DFT results

Calculations on a neutral Cu-on-Au antisite (11-fold site) in MnAu5Cu (space group P4/mmm) (28-atom cell) with DFT (PBEsol) yield a density of states within about 0.4 eV of the Fermi level of 0.326 states/eV per atom, a spin polarisation near the Fermi level of -22.22 %, a net spin moment of the cell of 18.64 μB and a largest spin moment on one atom of 4.237 μB.

With optB88-vdW, we obtain for I_Se (site 4 of 7) in Ta2Mo2SSe7 (space group Pm, #6) (on 1 of 14 sublattice sites) a density of states within about 0.4 eV of the Fermi level of 0.451 states/eV per atom.

Calculations on Ni_Pt (4-fold site) in Y2Pt3AuAl4 (space group P-4m2, #115) (on 1 of 12 sublattice sites) with DFT (PBEsol) yield a density of states within about 0.4 eV of the Fermi level of 0.606 states/eV per atom.

Calculations on TiAu4 (space group I4/m, #87) with AM05 yield a density of states within about 0.4 eV of the Fermi level of 0.767 states/eV per atom.

Calculations on v_Cu (q = 0) (next to 3 Al and 8 Cu) in Ru2Cu7Al3 (space group P3m1, #156) (cell size N_atoms = 36) with DFT (PBEsol) yield a density of states within about 0.4 eV of the Fermi level of 0.504 states/eV per atom.

Calculations on v_Mg (q = 0) in MgPd4In3 (space group I4/mmm, #139) (cell size N_atoms = 32) with optB88-vdW yield a density of states within about 0.4 eV of the Fermi level of 0.371 states/eV per atom.

With DFT (PBEsol), we obtain for Ba2Pt2InSnGe4 (space group P4mm, #99) a density of states within about 0.4 eV of the Fermi level of 0.352 states/eV per atom.

Calculations on v_Ag (q = 0) (site 2 of 5) in SrLaAg10 (space group Pmmm, #47) (cell size N_atoms = 24) with DFT (PBEsol) yield a density of states within about 0.4 eV of the Fermi level of 0.479 states/eV per atom.

With EV93, we obtain for Pd5Bi2 (space group P-1, #2) a density of states within about 0.4 eV of the Fermi level of 0.489 states/eV per atom.

With vdW-DF-cx, we obtain for Hf4Co7Si6 (space group Im-3m, #229) a density of states within about 0.4 eV of the Fermi level of 0.488 states/eV per atom.

With r²SCAN+D3(BJ)-ATM, we obtain for BaSrZrTaO6 (space group F-43m) a density of states within about 0.4 eV of the Fermi level of 0.191 states/eV per atom.

With r²SCAN+D3(BJ)-ATM, we obtain for Ta2Ir2Au (space group P4/mbm, #127) a density of states within about 0.4 eV of the Fermi level of 0.555 states/eV per atom.

Calculations on LaPdIn4 (space group Cmcm, #63) with r²SCAN+rVV10 yield a density of states within about 0.4 eV of the Fermi level of 0.338 states/eV per atom.

Calculations on Sc12Ir2Te3Se (space group P-6) with BEEF-vdW yield a density of states within about 0.4 eV of the Fermi level of 1.067 states/eV per atom and an energy of mixing from Sc6IrTe2 and Sc6IrSe2 in the P-62m structure of 5.057 meV/atom.

With MS1, we obtain for Zr3Ru4Ga (space group P4/mmm, #123) a density of states within about 0.4 eV of the Fermi level of 0.274 states/eV per atom.

Calculations on Zn_i (q = 0) in Sr3Pt7Zn2 (space group C2/m, #12) (cell size N_atoms = 48) with SOGGA yield a density of states within about 0.4 eV of the Fermi level of 0.428 states/eV per atom.

With DFT (r2SCAN), we obtain for Zr2TaVGe2 (space group Immm, #71) a density of states within about 0.4 eV of the Fermi level of 0.511 states/eV per atom.

Calculations on a neutral Ni vacancy (site 2 of 4) in Ti2Ni9Sb (space group P4/mmm) (48-atom cell) with DFT (LDA) yield a density of states within about 0.4 eV of the Fermi level of 0.519 states/eV per atom.

With DFT (LDA), we obtain for Bi_Nb in NbS (space group P-3m1, #164) (on 1 of 18 sublattice sites) a density of states within about 0.4 eV of the Fermi level of 0.613 states/eV per atom.

With DFT (PBEsol), we obtain for As_Fe (next to 8 Fe) in Fe3Al (space group Fm-3m, #225) (on 1 of 24 sublattice sites) a density of states within about 0.4 eV of the Fermi level of 1.111 states/eV per atom, a spin polarisation near the Fermi level of -16.07 %, a net spin moment of the cell of 40.36 μB and a largest spin moment on one atom of 2.432 μB.

With DFT (PBEsol), we obtain for O_C (site 1 of 3) in W4MoC5 (space group P-6m2, #187) (2.86% O-doped) a density of states within about 0.4 eV of the Fermi level of 0.136 states/eV per atom.

With DFT (PBEsol), we obtain for B11 TiAu (space group P4/nmm, #129) a density of states within about 0.4 eV of the Fermi level of 0.590 states/eV per atom.

With HISS, we obtain for Zr_Nb (site 2 of 2) in TaNb5Ir2 (space group P-4m2, #115) (on 1 of 20 sublattice sites) a density of states within about 0.4 eV of the Fermi level of 0.380 states/eV per atom.

Calculations on La5AgPb3 (space group P63/mcm) with DFT (r2SCAN) yield a density of states within about 0.4 eV of the Fermi level of 0.899 states/eV per atom, a shear modulus (Hill average) of 24.16 GPa, a Young's modulus (Hill average) of 62.35 GPa, an elastic constant C11 of 93.38 GPa, an elastic constant C12 of 46.29 GPa and an elastic constant C13 of 31.60 GPa.

Calculations on v_Si (q = 0) (next to 3 Mo, 5 Si, 1 Ta and 1 W) in Ta2W2MoSi10 (space group Fmm2, #42) (cell size N_atoms = 45) with DFT (r2SCAN) yield a density of states within about 0.4 eV of the Fermi level of 0.256 states/eV per atom.

With DFT (r2SCAN), we obtain for O_i (q = 0) in Pd3Ni3GeSi5 (space group P4mm, #99) (cell size N_atoms = 48) a density of states within about 0.4 eV of the Fermi level of 0.292 states/eV per atom.

With vdW-DF2, we obtain for Cd_In (site 1 of 5) in Cu11In9 (space group P2/m, #10) (on 1 of 18 sublattice sites) a density of states within about 0.4 eV of the Fermi level of 0.265 states/eV per atom.

With SG4, we obtain for Ca3Pt7Zn2 (space group C2/m) a density of states within about 0.4 eV of the Fermi level of 0.517 states/eV per atom.

With TM, we obtain for Li_Pt in Pt2B (space group P63/mmc, #194) (6.25% Li-doped) a density of states within about 0.4 eV of the Fermi level of 0.445 states/eV per atom.

With r²SCAN+rVV10, we obtain for La2Y2PtCu3 (space group Pmm2) a density of states within about 0.4 eV of the Fermi level of 0.786 states/eV per atom and an energy of mixing from Y4PtCu3 and La4PtCu3 in the Pmm2 structure of 13.55 meV/atom.

With DFT (r2SCAN), we obtain for Sc4Ru3In (space group P4/mmm, #123) a density of states within about 0.4 eV of the Fermi level of 0.498 states/eV per atom.

With DFT (r2SCAN), we obtain for Ti_As (q = 0) in Ti6AuAs2 (space group P31m, #157) (cell size N_atoms = 27) a density of states within about 0.4 eV of the Fermi level of 0.885 states/eV per atom.